First-principles data

Calculations on PtNi2 (C2/m, no. 12) with r2SCAN yield a formation energy from the elements of -0.03 eV/atom.
With r²SCAN+rVV10, we obtain for Hg18GeS20 (P-42m) a formation energy from the elements of -0.21 eV/atom.
Calculations on FeMn2NaO6 (Pnma, no. 62) with PBE0 yield a formation energy from the elements of -1.74 eV/atom.
Calculations on Re2Ta3Mg2Na (P4/mmm, no. 123) with r2SCAN yield a formation energy from the elements of 0.04 eV/atom.
Calculations on Al4Co25 (I-43m, no. 217) with r2SCAN yield a formation energy from the elements of -0.07 eV/atom.
Calculations on Ru15Ti16Sb (Fm-3m, no. 225) with r2SCAN yield a formation energy from the elements of -0.76 eV/atom.
With r2SCAN, we obtain for W3Mo3Re2Si16 (Pmmm) a formation energy from the elements of -0.36 eV/atom.
Calculations on BiCoHf2 (P4/nmm, no. 129) with r2SCAN yield a formation energy from the elements of -0.21 eV/atom.